Computed values

bcc Mo(110) / D513 Ni2Al3(11-20) junction, listed from the bottom up, matched at 9:2 surface cells, strained by up to 1.9%, each crystal's close-packed rows turned from the last one's by 12°
functional: r2SCAN meta-GGA
remark: an idealized interface
bottom Mo net Bader charge per unit interface area: -1.1 e/nm²
net Bader charge per area of the upper Ni₂Al₃: 1.1 e/nm²

amorphous HfO₂ with 6.7 OH groups/nm², surface Hf atom (bonded to 6 O, and to O of the adsorbate; 2.3 Å below the adsorbate-free surface's top heavy atom; one of 2 alike) beside intact adsorbed MeCHO, coverage 0.84 per nm²
functional: r²SCAN on r²SCAN+rVV10 geometries
remark: one small patch, and a learned potential made the glass; a bond of the surface opens
Bader atomic charge q(Hf) in the electronic ground state: 2.67 e
Bader charge of Hf with the core hole (hole charge included): 2.82 e
range of initial-state Hf 4f7/2 core-level shifts among like atoms (max − min): 0.20 eV

gadolinium-doped tetragonal Hf₀.₅Zr₀.₅O₂ (space group P42/nmc) with Gd on 6.25% of its cation sites and compensating vacancies on 1.56% of its O sites, stress-free, one quasi-random Hf15Zr15Gd2O63 cell
functional: HSE06 hybrid DFT
remark: the same calculation in r2SCAN+rVV10 missed its lab check; the tetragonal cell is distorted, and is tetragonal only on average; the cell is held, and may deform if free
εr^S (static, mean): 35.6
lowest principal clamped static permittivity ε^S: 21.6
middle principal static relative permittivity at fixed strain: 40.0
largest principal static dielectric constant at fixed strain: 45.4

LaF₃(0001), reaction La* + F* + HCl(g) → LaCl* + HF(g) at a top La atom (originally bonded to 9 F), 1.33 nm² cell
functional: HSE06-D3(BJ)//r²SCAN+rVV10
remark: not checked against measurements
reaction energy of the ligand's uptake: -0.30 eV

ferroelectric lithium metaniobate, copper interstitial (Cuᵢ)
functional: HSE06 hybrid DFT
Cu–O nearest-neighbour bond length for charge +5: 1.84 angstrom

adsorbate-free (111) surface of CoSi₂ with Si/Co/Si as its top three atomic layers, surface Si atom (bonded to 3 Co and 3 Si, and to C of the adsorbate; 0.1 Å below the adsorbate-free surface's top heavy atom) beside intact adsorbed Pt(MeCp)Me3, coverage 0.91 per nm²
functional: r²SCAN+rVV10
Si-Co bond length (min): 2.27 angstrom
longest Si–Co bond: 2.29 angstrom
length of the shortest silicon–silicon bond: 2.57 angstrom
longest Si-Si bond distance: 2.59 angstrom
Si–C(ads) bond length: 2.20 angstrom

OsAl (space group Pm-3m, no. 221), fluorine interstitial (Fᵢ), under 1 bar of F2, if no compound forms
functional: RPBE on rescaled r²SCAN geometries
remark: not checked against measurements
log10 of the fluorine solubility (atoms per host atom) at 100 °C: -25.4
log10 of the fluorine solubility (atoms per host atom) at 400 °C: -15.6
log10 of the fluorine solubility (atoms per host atom) at 800 °C: -11.1

solid Zr(C7H14NO)4 (C7H14NO has SMILES CC(C)N=C([O-])C(C)C), molecular crystal, space group P-1, 4 formula units per primitive cell
functional: rev-vdW-DF2
density: 1.255 g/cm3

amorphous In-Ga-Zn-O (In:Ga:Zn = 3:1:1), O atom (of those within 4 Å) whose 1s level changes most at an O vacancy holding one H (charge +1)
functional: r²SCAN ΔSCF
remark: not checked against measurements; a learned potential made the glass; without the cell's charged background, about 0.2 eV higher per unit of positive charge; some sites include a lasting rearrangement of the glass
O 1s core-level shift (CLS) averaged over 12 sites and referenced to the mean O binding energy in the defect-free film: 0.18 eV
O 1s core-level binding energy shift relative to the O average in the defect-free film (minimum over 12 sites): -0.34 eV
O 1s core-level shift (CLS) from the mean O 1s BE of the defect-free film, maximum across 12 sites: 1.09 eV

Hf in place of one Al atom 4.7 Å below the Al-terminated θ-CuAl2(001) surface
functional: rev-vdW-DF2
remark: this method missed its lab check on pure metals
substitution energy E_sub (Hf on the Al site, elemental solid reference states): -0.32 eV

complexation of aqueous NbO(OH)₃(H₂O)₂ by C₆H₆O₂ to form NbO(C₆H₅O₂)(OH)₂(H₂O) plus 2 H₂O, ligand, in any protonation state: catecholate
functional: LC-ωPBE-D3(BJ)/SMD//B3LYP-D4 with no outer waters
remark: not checked against measurements, and ωB97M-V/SMD's mean absolute error on binding constants is 8.1 log units
decimal logarithm of the equilibrium constant K at 25 °C: 3.4

Y-O bond breaking by HF(aq) plus H₃O⁺(aq) in Y₂O₃ modeled as an YCl₂(H₂O)-OY(OH)₂(H₂O) cluster, 3 further explicit waters, etchant at 1 mol/L, its parts already together, a path on which the metal first binds the new group
functional: LC-ωPBE-D3(BJ)/SMD//B3LYP-D4
remark: this method missed its lab check; the metal has fewer neighbors than in many solids, so may react far more easily than its film; the metal may hold too few waters; ωB97M-V's barriers on metals are below measured ones; forms with a further bridge, which can be much lower, were left out
free energy of activation ΔG_act (25 °C, max. rise from reactants or any prior minimum): 57.0 kJ/mol
log10 k (Eyring, per bond, k in s⁻¹, 25 °C, 1 M preassociated etchant): 2.8

amorphous In-Ga-Zn oxide (In:Ga:Zn = 3:1:2), H atom (neighbours Zn at 1.68 Å (which has 3 O), In at 1.92 Å (5 O); nearest O at 2.49 and 2.64 Å) at interstitial H (charge -1; as H on metal; nearest metals Zn at 1.7 Å, In at 1.9 Å, Ga at 2.4 Å, Zn at 3.2 Å and In at 3.3 Å)
functional: r2SCAN meta-GGA
remark: such values missed their lab check, which had only other elements; a learned potential made the glass; usually not the lowest form at this charge
²H quadrupolar coupling constant (C_Q): 0.062 MHz
quadrupolar asymmetry parameter ηQ: 0.26

bare bixbyite Y2O3(111), etch step HCl(g) → Cl (on 3 Y) + H (on 1 O) (HCl splitting its H-Cl bond, starting over Y and O), 1.94 nm² cell
functional: r²SCAN+rVV10
highest occupied orbital energy of the initial slab on the absolute vacuum scale: -5.72 eV
lowest unoccupied level of the slab relative to the vacuum level before reaction: -2.22 eV
Δμz per cell (surface with adsorbed products − initial surface, z pointing out of the surface): -0.06 e Å

amorphous MoO₃ with an OH density of 4.1 nm⁻², as a model of native Mo oxide, reaction O-H* + Mo(NMe2)4 → O-Mo(NMe2)3* + HNMe2 (Mo(NMe2)4 = tetrakis(dimethylamido)molybdenum), 1.46 nm² cell
functional: r²SCAN+rVV10
remark: a structure isn't fully relaxed; an unconfirmed saddle; one patch of a glass that a learned potential made
Bader charge of the reacting O atom at the transition state: -1.16 e
Bader charge of the reacting H atom at the transition state: 0.58 e
Bader charge of the reacting Mo atom at the transition state: 2.40 e
Bader charge of the reacting N atom at the transition state: -1.15 e

As(O)H⁺ (rearranged) + O + 2e⁻ channel in the electron ionization of gas-phase AsO₂H
functional: r²SCAN-D4//ωB97X-D3(BJ)
remark: not checked against measurements
Eth (thermochemical, 0 K): 12.02 eV